4H-SiC, Pd replacing C (Pd_{C}), 4H, hex. C site, net charge +2, 1E+20 defects/cc, excl. free-carrier scattering, orientation avg.
functional: HSE06 (partly with r2SCAN force constants) + T-matrix and Boltzmann transport
remark: the same calculation in r2SCAN missed its lab check on dopants that give free carriers; the defect's scattering is probably a little low; from a small supercell, whose images affect the defect strongly
suppression of the phonon thermal conductivity at 300 K: 65 %
excess thermal resistivity at 300 K: 3.9 m K/kW

ZnInGaO₄ [R3m], indium vacancies, ordered approximant, 1e20 defects/cc, each with charge -3, excl. free-carrier scattering, directional avg.
functional: PBEsol (partly with r2SCAN force constants) + T-matrix and Boltzmann transport
remark: the same calculation in r2SCAN missed its lab check on dopants that give free carriers; the defect's scattering is probably a little low; the real, disordered material conducts heat much less well; probably a little high, from the phonon mesh; a lower structure may have been missed; this charge state may not be the stable one
suppression of the phonon thermal conductivity at 300 K: 33 %
excess thermal resistivity at 300 K: 21 m K/kW

zinc-blende AlAs, Cl replacing As (Cl_{As}), q = +2, n_def = 1 × 10²⁰ cm⁻³, no scattering by free carriers
functional: PBEsol (partly with r2SCAN force constants) + T-matrix and Boltzmann transport
remark: the same calculation in r2SCAN missed its lab check on dopants that give free carriers; the defect's scattering is probably a little low; rough, as an atom is too loosely held to be harmonic
suppression of the phonon thermal conductivity at 300 K: 75 %
excess thermal resistivity at 300 K: 43 m K/kW

beta-Si₃N₄ [P6₃/m], Fe replacing Si (Fe_{Si}), charge state -2, 4 unpaired electrons, free-carrier scattering neglected, defect concentration 1 × 10²⁰ cm⁻³, directionally averaged
functional: HSE06 (partly with r2SCAN force constants) + T-matrix and Boltzmann transport
remark: the same calculation in r2SCAN missed its lab check on dopants that give free carriers; the defect's scattering is probably a little low; leaves out scattering by the defect's spin or reorientation; may not be converged in the phonon mesh; this method makes the pure crystal's conductivity far too high; a defect's relative effect may be much too large
suppression of the phonon thermal conductivity at 300 K: 65 %

zinc-blende InP, W replacing In (W_{In}), charge state +1, 2 unpaired electrons, free-carrier scattering neglected, defect concentration 1 × 10²⁰ cm⁻³
functional: PBEsol (partly with r2SCAN force constants) + T-matrix and Boltzmann transport
remark: the same calculation in r2SCAN missed its lab check on dopants that give free carriers; the defect's scattering is probably a little low; leaves out scattering by the defect's spin or reorientation
suppression of the phonon thermal conductivity at 300 K: 48 %
excess thermal resistivity at 300 K: 18 m K/kW

MgO [Fm-3m], Pb on Mg's site, neutral, 1e20 defects/cm³
functional: r2SCAN + T-matrix and Boltzmann transport
remark: this method missed its lab check
suppression of the phonon thermal conductivity at 300 K: 37 %
excess thermal resistivity at 300 K: 11 m K/kW

alpha-Al₂O₃, Be replacing Al (Be_{Al}), charge state +3, off-center Be, free-carrier scattering neglected, defect concentration 1×10²⁰ cm⁻³, directionally averaged
functional: HSE06 (partly with r2SCAN force constants) + T-matrix and Boltzmann transport
remark: the same calculation in r2SCAN missed its lab check on dopants that give free carriers; the defect's scattering is probably a little low
suppression of the phonon thermal conductivity at 300 K: 25 %
excess thermal resistivity at 300 K: 9.1 m K/kW

Si-I, interstitial Al atom (Alᵢ), q = +1, n_def = 1 × 10²⁰ cm⁻³, no scattering by free carriers
functional: HSE06 (partly with r2SCAN force constants) + T-matrix and Boltzmann transport
remark: the same calculation in r2SCAN missed its lab check on dopants that give free carriers; from a small supercell, whose images affect the defect strongly
suppression of the phonon thermal conductivity at 300 K: 36 %
excess thermal resistivity at 300 K: 3.2 m K/kW

α-Ge, substitutional Sn (Sn_{Ge}), neutral, defect concentration 1 × 10²⁰ cm⁻³
functional: PBEsol (partly with r2SCAN force constants) + T-matrix and Boltzmann transport
remark: the same calculation in r2SCAN missed its lab check; the host's gap nearly or wholly closes in this functional
suppression of the phonon thermal conductivity at 300 K: 18 %
excess thermal resistivity at 300 K: 4.5 m K/kW

c-BP, interstitial Li atom (Liᵢ), q = +1, n_def = 1 × 10²⁰ cm⁻³, no scattering by free carriers
functional: PBEsol (partly with r2SCAN force constants) + T-matrix and Boltzmann transport
remark: the same calculation in r2SCAN missed its lab check on dopants that give free carriers
suppression of the phonon thermal conductivity at 300 K: 24 %
excess thermal resistivity at 300 K: 0.63 m K/kW

zinc-blende AlP [F-43m], Sn on Al's site, charge +1, no free-carrier scattering, 1e20 defects/cm³
functional: r2SCAN + T-matrix and Boltzmann transport
remark: this method missed its lab check on dopants that give free carriers; the defect's scattering is probably a little low
suppression of the phonon thermal conductivity at 300 K: 56 %
excess thermal resistivity at 300 K: 12 m K/kW

wurtzite AlN, Sr replacing Al (Sr_{Al}), q = -1, defect density 1×10²⁰ cm⁻³, without phonon-carrier scattering, orientational average
functional: HSE06 (partly with r2SCAN force constants) + T-matrix and Boltzmann transport
remark: the same calculation in r2SCAN missed its lab check on dopants that give free carriers; the defect's scattering is probably a little low
suppression of the phonon thermal conductivity at 300 K: 66 %
excess thermal resistivity at 300 K: 5.8 m K/kW